We ran r²SCAN on Ir4MnLa2P3 [P-4m2] and found that its E_form is -1.02 eV atom⁻¹.
We ran r²SCAN on YZn11Si [C2/m] and found that its imaginary part of the interband dielectric function at 3 eV is 19 and its imaginary part of the interband dielectric function at 5 eV is 4.5.
We ran r²SCAN on In5Ag4Sr2 [Immm] and found that its computed energy gap is 0.00 eV.
We ran r²SCAN on HfRhIr2 [P4/mmm] and found that its volume is 15.2 Å3/atom.